monoclinic ordered Mg0.75Zn0.25S0.75Te0.25 (Pm, #6) by r2SCAN -> electron effective mass m* 0.25 mₑ
tetragonal ordered SrS0.2Se0.8 (I4/mmm, #139) by rVV10 (remark: doubtful) -> electron effective mass m* 0.39 mₑ
InAl3As2Sb2 (R3m) by HSE06 -> electron effective mass m* 0.09 mₑ
CsPbAlCl6 (P312) by TASK -> electron effective mass m* 2.03 mₑ
tetragonal Ag1 As1 Sc2 Se2 (I-4m2, #119) by BEEF-vdW -> electron effective mass m* 1.33 mₑ
monoclinic ordered CsK0.5Rb0.5AgP (Pm, #6) by PBEsol (remark: doubtful) -> electron effective mass m* 0.37 mₑ
Sn3GeS6Se2 (P3m1) by optB86b-vdW -> electron effective mass m* 0.40 mₑ
trigonal Al5 As3 Ga1 P3 (P3m1, #156) by r2SCAN -> electron effective mass m* 0.35 mₑ
Sn2PtS4Se2 (C2/m) by r2SCAN+D3(BJ) -> electron effective mass m* 0.35 mₑ
monoclinic ordered In0.6Ga0.4P0.4As0.6 (C2, #5) by PBEsol (remark: doubtful: the gap is so narrow that the bands may be inverted) -> electron effective mass m* 0.02 mₑ
TiRhBi (F-43m) by LDA -> electron effective mass m* 0.63 mₑ
monoclinic Br4 Ca1 In1 Tl1 (Cm, #8) by LDA -> electron effective mass m* 0.53 mₑ
cubic Ag1 Al1 F6 In2 (Fm-3m, #225) by r2SCAN -> electron effective mass m* 0.53 mₑ
orthorhombic Al2 Ga1 N4 Y1 (Pmm2, #25) by r2SCAN -> electron effective mass m* 0.57 mₑ
monoclinic K3 S1 Sc3 Se2 Te3 (Cm, #8) by r2SCAN (remark: doubtful) -> electron effective mass m* 0.70 mₑ
tetragonal Ca1 Mg1 O4 Sr2 (I-4m2, #119) by PBEsol -> electron effective mass m* 0.34 mₑ
monoclinic ordered Mg1.5Zn0.5OS (C2, #5) by HISS -> electron effective mass m* 0.29 mₑ
triclinic ordered Zn0.5Cd0.5GeP1.5As0.5 (P1, #1) by SG4 -> electron effective mass m* 0.07 mₑ
orthorhombic Hg1 Pb3 Se1 Te3 (Amm2, #38) by r2SCAN -> electron effective mass m* 0.23 mₑ
trigonal ordered Mg0.5Hg0.25Zn0.25S (P3m1, #156) by PBEsol+D3(BJ) -> electron effective mass m* 0.18 mₑ
orthorhombic Br2 Li1 O4 Sb3 (Amm2, #38) by r2SCAN -> electron effective mass m* 0.57 mₑ
tetragonal Cs4 H1 I1 Te1 (I4mm, #107) by PBEsol+D3(BJ) -> electron effective mass m* 0.36 mₑ
orthorhombic Mg2 O6 Sn3 Zn1 (Fmm2, #42) by TASK -> electron effective mass m* 0.34 mₑ
LaAgF4 (P4/mmm) by r2SCAN -> electron effective mass m* 0.57 mₑ